DFT results

| compound | case | theory | remark | loss of lattice thermal conductivity (LTC) at room temperature [%] | defect contribution to the thermal resistivity at room temperature [m K/kW] |
|---|---|---|---|---|---|
| 4H-SiC | P interstitial (P(i)), 4H host, orientation-averaged, 1×10²⁰ defects per cm³ in charge state +3, scattering by free electrons and holes omitted | HSE06 (partly with r2SCAN force constants) + T-matrix and Boltzmann transport | the same calculation in r2SCAN missed its lab check on dopants that give free carriers; the defect's scattering is probably a little low; from a small supercell, whose images affect the defect strongly | 44 | 1.6 |